We ran r2SCAN on Au₄Cu₂Li₃ (C2/m) and found that its bulk modulus is 93 GPa.
We ran PET-OMat-S (machine-learned potential) on MoSi₃C₄ (Cm) and found that its bulk modulus is 198 GPa.
When MoGaO₃ (C2/c) is calculated with PBEsol (remark: not the ground state), the bulk modulus is 155 GPa.
When Lu4Sc2IrO12 (P1) is calculated with HSE06, the bulk modulus is 162 GPa.
We ran r2SCAN on AgO (P4₂/mmc) and found that its bulk modulus is 120 GPa.
When RhAuIn4 (P4/mmm) is calculated with SevenNet-0 (machine-learned potential), the bulk modulus is 70 GPa.
We ran PET-OMat-S (machine-learned potential) on TiMnRhGe (F-43m) and found that its bulk modulus is 191 GPa.
We ran PET-OMat-S (machine-learned potential) on SrPd4In6 (I-42m) and found that its bulk modulus is 72 GPa.
When CoGaGe (Pnma) is calculated with MACE-MPA-0 (machine-learned potential), the bulk modulus is 116 GPa.
We ran PET-OMAD-S (machine-learned potential) on NbMo₃As₆ (Cm) and found that its bulk modulus is 120 GPa.
We ran PET-OMAD-S (machine-learned potential) on Ta₄GaAlC₂ (P6̄m2) and found that its bulk modulus is 188 GPa.
We ran SevenNet-l3i5 (machine-learned potential) on ordered PbS₀.₂Te₀.₈ (Immm) and found that its bulk modulus is 39 GPa.
When V4MoRh5 (P4/mmm) is calculated with PET-OMat-S (machine-learned potential), the bulk modulus is 221 GPa.
When Mo₈Cr (I4/mmm) is calculated with PET-OMat-S (machine-learned potential), the bulk modulus is 243 GPa.
We ran PBEsol on Au₂Ag₂SnBi (I4mm) and found that its bulk modulus is 98 GPa.
When WMnFeAl (F4̄3m) is calculated with MACE-MPA-0 (machine-learned potential), the bulk modulus is 218 GPa.
We ran SevenNet-0 (machine-learned potential) on BaCaPb (P4/nmm) (remark: doubtful: it relaxed to a cell whose proportions differ from the given one's by over 8%) and found that its bulk modulus is 25 GPa.
We ran SG4 on Be₄CdZn₃Te₈ (P3m1) and found that its bulk modulus is 53 GPa.
We ran PBEsol on Pt₅NiGe₄ (Amm2) and found that its bulk modulus is 186 GPa.
When Au3InSbBi (P21/m) is calculated with PET-OMAD-S (machine-learned potential) (remark: doubtful: it relaxed to a cell whose proportions differ from the given one's by over 8%), the bulk modulus is 78 GPa.
We ran r2SCAN on NiB (Pnma) and found that its bulk modulus is 275 GPa.
When Co₅Al₃ (Cmmm) is calculated with SevenNet-0 (machine-learned potential), the bulk modulus is 171 GPa.
We ran MACE-MPA-0 (machine-learned potential) on VMoRu (P4/nmm) and found that its bulk modulus is 289 GPa.
When Co₅Ni₄Cu₃ (Cm) is calculated with MACE-MPA-0 (machine-learned potential), the bulk modulus is 176 GPa.